{"compound": "C3H7PO2", "space_group": "P-1", "system": "at 2 GPa", "method": "DD-PBE0", "calculated lowest direct band-gap energy E_dir [eV]": 7.160}
{"compound": "CdH12TeO9", "space_group": "R3", "system": "at 3 GPa", "method": "DSH", "calculated lowest direct band-gap energy E_dir [eV]": 7.841}
{"compound": "Bi2GeO5", "space_group": "Cmc21, orthorhombic", "system": "-1% biaxial strain parallel to (100)", "method": "HSE06", "calculated lowest direct band-gap energy E_dir [eV]": 3.950, "experiment": "Bi2GeO5 (orthorhombic, Cmc21): optical gap = 3.35 eV (powder, nanostructure, from absorption edge near 370 nm, nanosheet microflowers, UV-vis diffuse reflectance)"}
{"compound": "UPtCu4", "space_group": "F-43m, cubic", "method": "HSE06", "calculated lowest direct band-gap energy E_dir [eV]": 0.634, "hole eff. mass (directional harmonic avg.) [m_0]": 2.018}
{"compound": "Ac2HfN2S2", "space_group": "I4/mmm", "method": "PBEsol", "calculated lowest direct band-gap energy E_dir [eV]": 0.950}
{"compound": "YScIn2N4", "space_group": "R3m, rhombohedral", "system": "+3% biaxial strain parallel to (0001)", "method": "HSE06", "calculated lowest direct band-gap energy E_dir [eV]": 1.911}
{"compound": "CTe2", "space_group": "Pbcn, orthorhombic", "system": "+1.2% biaxial strain parallel to (001)", "method": "rVV10", "calculated lowest direct band-gap energy E_dir [eV]": 0.772}
{"compound": "C2HgN2Se2", "space_group": "C2/m, monoclinic", "system": "under an applied pressure of 0.5 GPa", "method": "HSE06+D3", "calculated lowest direct band-gap energy E_dir [eV]": 3.091, "hole eff. mass (directional harmonic avg.) [m_0]": 1.034}